Computed values

* Mg3YZn3 in P63/m: GGA-PBEsol mean density of states in a window of roughly ±0.4 eV centred on EF 0.405 states/eV per atom
* Ti3NbMn4 in Pmmm, W substituting for Ti (14-fold site), 1 in 12: r²SCAN+SOC mean density of states in a window of roughly ±0.4 eV centred on EF 0.912 states/eV per atom
* AuCuSi in F-43m, V_{Au}^{0} defect, cell size N_atoms = 24: vdW-DF2 (remark: doubtful: the cell's symmetry or starting geometry may have kept it from a lower structure) mean density of states in a window of roughly ±0.4 eV centred on EF 0.382 states/eV per atom
* In5Te6 in C2/m, C_{i}^{0} defect, cell size N_atoms = 33: r²SCAN mean density of states in a window of roughly ±0.4 eV centred on EF 0.256 states/eV per atom
* Ti2VCN2 in I4mm: r²SCAN+rVV10 mean density of states in a window of roughly ±0.4 eV centred on EF 0.472 states/eV per atom
* BaMnFeP2 in I-4m2, Cl_{P} defect, site fraction 1/10: GGA-PBEsol mean density of states in a window of roughly ±0.4 eV centred on EF 0.859 states/eV per atom, DOS spin polarization near EF -13.78 %, maximum atom-resolved spin moment 0.621 Bohr magnetons
* 6R-tantalum disulfide, Ni_{Ta} defect (site 2 of 2), site fraction 1/8: r²SCAN+D3(BJ) mean density of states in a window of roughly ±0.4 eV centred on EF 0.387 states/eV per atom
* Ti3Ir in Immm, neutral Ti-on-Ir antisite, 36-atom cell: mBEEF mean density of states in a window of roughly ±0.4 eV centred on EF 1.088 states/eV per atom
* InGa3N2Sb2 in C2, Sn_{Sb} defect, 12.5% Sn-doped: LDA mean density of states in a window of roughly ±0.4 eV centred on EF 0.191 states/eV per atom
* CoAuSn6 in R-3: LDA mean density of states in a window of roughly ±0.4 eV centred on EF 0.546 states/eV per atom
* TaW5Mo3 in P-1, Nb_{Ta} defect, site fraction 1/4: HSE mean density of states in a window of roughly ±0.4 eV centred on EF 0.341 states/eV per atom
* CuTeSe in P213: rev-vdW-DF2 mean density of states in a window of roughly ±0.4 eV centred on EF 0.616 states/eV per atom
* Ru4Rh5 in I4/mmm, Fe_{Rh} defect (next to 8 Rh and 4 Ru), site fraction 1/15: SOGGA mean density of states in a window of roughly ±0.4 eV centred on EF 1.050 states/eV per atom, DOS spin polarization near EF -2.90 %
* BaAuAgGe2 in I-4m2: GGA-PBEsol mean density of states in a window of roughly ±0.4 eV centred on EF 0.366 states/eV per atom
* Al4Ti3C6 in R-3m, Zr substituting for Ti (site 2 of 2), 1 in 12: GGA-PBEsol mean density of states in a window of roughly ±0.4 eV centred on EF 0.174 states/eV per atom
* Ba2AgAuSb2 in P-6m2, Sn_{Sb} defect (next to 3 Ag), site fraction 1/8: rVV10 mean density of states in a window of roughly ±0.4 eV centred on EF 0.264 states/eV per atom
* Mo2Ru3Si3Ge2 in P2/m, neutral Si vacancy (next to 2 Ge, 4 Mo, 4 Ru and 4 Si), 30-atom cell: r²SCAN mean density of states in a window of roughly ±0.4 eV centred on EF 0.574 states/eV per atom
* Fe3SnC in Pm-3m, As_{Sn} defect, site fraction 1/8: HSE mean density of states in a window of roughly ±0.4 eV centred on EF 0.193 states/eV per atom
* ZrTiTe4 in P2/m, Co_{Ti} defect, site fraction 1/4: v2-sregTM mean density of states in a window of roughly ±0.4 eV centred on EF 0.390 states/eV per atom
* UAu2Sn in R-3m, Ni_{Au} defect, site fraction 1/16: SOGGA mean density of states in a window of roughly ±0.4 eV centred on EF 1.677 states/eV per atom, DOS spin polarization near EF 0.42 %, total spin magnetic moment of the cell 0.102 Bohr magnetons, maximum atom-resolved spin moment 2.054 Bohr magnetons
* NiZnAs in F-43m: r²SCAN mean density of states in a window of roughly ±0.4 eV centred on EF 0.424 states/eV per atom
* BaPdGa6 in P4/mmm, Ga_{Pd}^{0} defect, cell size N_atoms = 32: SOGGA11 mean density of states in a window of roughly ±0.4 eV centred on EF 0.286 states/eV per atom
* Sr6RhPt in P-31c, Al_{Pt} defect, site fraction 1/4: r²SCAN+SOC mean density of states in a window of roughly ±0.4 eV centred on EF 0.668 states/eV per atom
* Ti2Si2MoC5 in P3m1, Mg_{Ti} defect (site 1 of 2), site fraction 1/8: rMS-RPBEl mean density of states in a window of roughly ±0.4 eV centred on EF 0.252 states/eV per atom